compound & space group & system & functional & remark & result \\
\hline
ZrTaSi2 & P21/m & - & MS-PBEl & - & formation energy from the elements -0.60 eV/atom \\
orthorhombic PbGe$_{3}$Si & Imm2 & [010] axis strained by +3%, remaining dimensions unchanged & r²SCAN & without LO-TO splitting & highest Γ-point phonon frequency 412 1/cm \\
orthorhombic ZrTiN$_{2}$ & Pmmn & - & r²SCAN & without LO-TO splitting & highest Γ-point phonon frequency 553 1/cm \\
In5Al2As7 & R3m & - & HSE06 & - & theoretical min. direct gap 0.873 eV; hole effective mass (harmonic mean over directions) 0.135 m0 \\